DFT results

Calculations on a (100)-oriented surface of AsYZr (P4/nmm, no. 129) (t_film = 4.1 Å) with PBEsol yield an electron work function of 3.3 eV.
Calculations on a (11-20)-oriented surface of AsB2Nb4Sn (P-6m2, no. 187) (t_film = 5.0 Å) with r2SCAN+SOC yield an electron work function of 4.0 eV.
Calculations on a neutral P vacancy in a sheet of PSi (64-atom supercell) with r2SCAN+D3(BJ) yield an electron work function of 5.3 eV.
Calculations on a (10-10)-oriented surface of AlMg3Pt2Y3 (P-62m, no. 189) (t_film = 12.9 Å) with HISS+SOC yield an electron work function of 3.2 eV.
With PBEsol, we obtain for a (110) thin film of IrRh4 (approximately 8 Å thick, {210} in cubic notation) an electron work function of 4.7 eV.
With HSE06, we obtain for a (10-10)-oriented surface of hR24-B3W (t_film = 4.5 Å) an electron work function of 5.4 eV.
With rev-vdW-DF2, we obtain for a two-dimensional (2D) nanosheet of GeSeTe (P3m1, no. 156) (1L nanosheet) (remark: doubtful) an electron work function of 5.3 eV.
With HISS, we obtain for a (110)-oriented surface of HfMoNiTi (F-43m, no. 216) (t_film = 8.8 Å) an electron work function of 4.3 eV.
With r2SCAN+rVV10, we obtain for a (100)-oriented surface of Cl5Fr2OW (I4mm, no. 107) (t_film = 14.3 Å) an electron work function of 4.5 eV.
Calculations on a (110)-oriented surface of Ga2Mg4N (I41/amd, no. 141) (t_film = 4.5 Å) with HSE06 (remark: doubtful) yield an electron work function of 3.8 eV.
With r2SCAN, we obtain for the (010) surface of CaZn2AlSi (Imm2) (12.3 Å film) an electron work function of 3.8 eV.
With HSEsol, we obtain for a (110)-oriented surface of In3PdSc4 (P4/mmm, no. 123) (t_film = 9.3 Å) an electron work function of 3.8 eV.
With PBEsol, we obtain for a (100)-oriented surface of AgAu2Pd6 (C2/m, no. 12) (t_film = 8.4 Å) an electron work function of 5.1 eV.
Calculations on a (100) thin film of Au3Sn4 (~8 Å thick, indexed on the ordered crystal's axes, outermost Sn replaced by Bi) with r2SCAN yield an electron work function of 4.2 eV.
With r2SCAN, we obtain for a (100)-oriented surface of CN2Ti3 (P4/nmm, no. 129) (t_film = 9.0 Å) an electron work function of 3.3 eV.
Calculations on a (10-11)-oriented surface of Ni3Rh2 (R-3m, no. 166) (t_film = 4.5 Å) with PBEsol yield an electron work function of 5.0 eV.
With PBEsol, we obtain for a (100)-oriented surface of Mo6Nb2W (C2/m, no. 12) (t_film = 18.2 Å) an electron work function of 4.0 eV.
With HISS, we obtain for a (010)-oriented surface of Al2InN4Sc (C2/m, no. 12) (t_film = 4.6 Å) (remark: doubtful: the run may have ended in a false, metastable or unconverged electronic or spin state) an electron work function of 4.5 eV.
Calculations on a two-dimensional (2D) nanosheet of CNb2SSe with LDA (remark: doubtful) yield an electron work function of 5.3 eV.
With r2SCAN, we obtain for a (110) thin film of In3PtY4 (~10 Å thick, indexed on the ordered crystal's axes) an electron work function of 3.4 eV.
With PBEsol, we obtain for a (001)-oriented surface of Al8FeRh2 (Immm, no. 71) (t_film = 16.0 Å) (remark: not the ground state) an electron work function of 4.5 eV.
Calculations on the (101) surface of Ti3InAl2 (P4/mmm) (8.4 Å film) with r2SCAN yield an electron work function of 3.8 eV.
Calculations on a (110)-oriented surface of AuHfPd2 (P4/mmm, no. 123) (t_film = 4.8 Å) with TM yield an electron work function of 4.5 eV.
With r2SCAN+rVV10, we obtain for a (10-10)-oriented surface of Au2Mg4Ni (R-3m, no. 166) (t_film = 5.2 Å) an electron work function of 3.8 eV.
Calculations on a (001)-oriented surface of Ba2Bi4Mg2Sc (C2/m, no. 12) (t_film = 7.2 Å) with r2SCAN+SOC yield an electron work function of 2.6 eV.
With HSE06, we obtain for a (101) thin film of Ga3Zr5 (~7 Å thick, outermost Ga replaced by Si) an electron work function of 3.6 eV.
With r2SCAN, we obtain for a (010)-oriented surface of Al6MoNb (C2/m, no. 12) (t_film = 3.9 Å) an electron work function of 4.3 eV.
Calculations on a (010)-oriented surface of Ga2PdY2 (C2/m, no. 12) (t_film = 6.4 Å) with PBEsol yield an electron work function of 3.8 eV.
Calculations on a (11-20)-oriented surface of CuNiSb2 (P-3m1, no. 164) (t_film = 14.2 Å) with PBEsol yield an electron work function of 4.6 eV.
With SCAN+rVV10, we obtain for a (100)-oriented surface of AgRh2Zr2 (P4/mbm, no. 127) (t_film = 11.2 Å) an electron work function of 3.9 eV.
Calculations on a (001) film of MgScNi (about 8 Å thick (on the ordered crystal's own axes), with In for the outermost Mg) with PBEsol yield an electron work function of 3.8 eV.
With r2SCAN, we obtain for a (0001)-oriented surface of CoCu2Ni3 (P-3m1, no. 164) (t_film = 18.2 Å) an electron work function of 5.2 eV.